Within DFT (r2SCAN), copper tin germanide (Cu6SnGe) in P-6m2, no. 187 is found to have a phonon resistivity ρ_ph perpendicular to c at T = 300 K of 8.951 uOhm cm, a phonon contribution to the c-axis resistivity at 300 K of 7.225 uOhm cm, a λ_ep of 0.323 and an electron mean free path (EMFP) at 300 K of 12.46 nm.
intermetallic TiW2 in I4/mmm, no. 139 was studied in DFT (r2SCAN), where its phonon resistivity ρ_ph perpendicular to c at T = 300 K equals 12.06 uOhm cm, its phonon contribution to the c-axis resistivity at 300 K equals 27.89 uOhm cm, its λ_ep equals 0.705 and its electron mean free path (EMFP) at 300 K equals 5.865 nm.
intermetallic LaY2Al9 in R-3m, no. 166 was studied in DFT (r2SCAN), where its phonon resistivity ρ_ph perpendicular to c at T = 300 K equals 30.46 uOhm cm, its phonon contribution to the c-axis resistivity at 300 K equals 40.66 uOhm cm, its λ_ep equals 0.355 and its electron mean free path (EMFP) at 300 K equals 6.810 nm.
Within DFT (r2SCAN), zirconium titanium carbide (ZrTiC2) in P4/mmm, no. 123 is found to have a phonon resistivity ρ_ph perpendicular to c at T = 300 K of 26.10 uOhm cm, a phonon contribution to the c-axis resistivity at 300 K of 25.34 uOhm cm, a λ_ep of 0.289 and an electron mean free path (EMFP) at 300 K of 12.14 nm.
Within DFT (r2SCAN), tantalum hafnium boride (Ta2HfB6) in P6/mmm, no. 191 (in the Ta2NbB6 lattice) is found to have a phonon resistivity ρ_ph perpendicular to c at T = 300 K of 7.519 uOhm cm, a phonon contribution to the c-axis resistivity at 300 K of 7.264 uOhm cm, a λ_ep of 0.500 and an electron mean free path (EMFP) at 300 K of 11.50 nm.
intermetallic TaRh3 in P6_3/mmc, no. 194 was studied in DFT (r2SCAN), where its phonon resistivity ρ_ph perpendicular to c at T = 300 K equals 12.08 uOhm cm, its phonon contribution to the c-axis resistivity at 300 K equals 10.48 uOhm cm, its λ_ep equals 0.290 and its electron mean free path (EMFP) at 300 K equals 10.20 nm.
intermetallic ScPt2In in I-4m2, no. 119 was studied in DFT (r2SCAN), where its phonon resistivity ρ_ph perpendicular to c at T = 300 K equals 12.35 uOhm cm, its phonon contribution to the c-axis resistivity at 300 K equals 20.68 uOhm cm, its λ_ep equals 0.260 and its electron mean free path (EMFP) at 300 K equals 11.20 nm.
Within DFT (r2SCAN), eta-Ti3N2 in R-3m, no. 166 is found to have a phonon resistivity ρ_ph perpendicular to c at T = 300 K of 51.80 uOhm cm, a phonon contribution to the c-axis resistivity at 300 K of 30.60 uOhm cm, a λ_ep of 0.334 and an electron mean free path (EMFP) at 300 K of 5.369 nm.